## OSbSe (space group I4/mmm), with the lattice vectors of BiSeO
PBEsol results
lowest zone-centre optic mode frequency (negative when imaginary): -113.4 cm^-1

## DyNi2O6 (space group P-31m)
CHGNet 0.3.0 (machine-learned potential) results
lowest zone-centre optic mode frequency (negative when imaginary): 100.2 cm^-1

## AlGaIn2P3Sb (space group Cm)
PET-OMAD-S (machine-learned potential) results
lowest zone-centre optic mode frequency (negative when imaginary): 51.06 cm^-1

## AuIrMg4Sn2 (space group P-6m2)
PBEsol results
lowest zone-centre optic mode frequency (negative when imaginary): -43.46 cm^-1

## BeCd4MgSe2Te4 (space group C2)
r²SCAN results
lowest zone-centre optic mode frequency (negative when imaginary): 35.33 cm^-1
direction-averaged optical dielectric constant: 6.748
directionally averaged long-wavelength refractive index: 2.598

## AlCl6Cs2Li (space group Fm-3m), 1 GPa
r²SCAN results
lowest zone-centre optic mode frequency (negative when imaginary): 65.15 cm^-1
direction-averaged optical dielectric constant: 2.930
directionally averaged long-wavelength refractive index: 1.712
extraordinary minus ordinary refractive index: 0.000

## HMgPRa (space group P3m1), biaxially strained by +1% in the (0001) plane, cell otherwise fixed
PET-MAD-S 1.6+D3(BJ) (machine-learned potential) results
lowest zone-centre optic mode frequency (negative when imaginary): 103.3 cm^-1

## Cs2KRbPt2C4 (space group Cm), -1% biaxial strain in the (010) plane
PBEsol results
lowest zone-centre optic mode frequency (negative when imaginary): 25.13 cm^-1

## Al3CuFe2 (space group P4/mmm), +0.75% strain applied along the [110] axis
PBEsol results
lowest zone-centre optic mode frequency (negative when imaginary): 148.5 cm^-1

## VFePt2 (space group P4/mmm)
PET-OMat-S (machine-learned potential) results
lowest zone-centre optic mode frequency (negative when imaginary): 83.56 cm^-1

## SnSiSSe3 (space group P3m1), on the lattice of SnGeSSe3
rVV10 results
lowest zone-centre optic mode frequency (negative when imaginary): 27.53 cm^-1

## BiSbZr2 (space group R3m), -2.25% strain applied along the [0001] axis
PET-MAD-S 1.6 (machine-learned potential) results
lowest zone-centre optic mode frequency (negative when imaginary): 109.5 cm^-1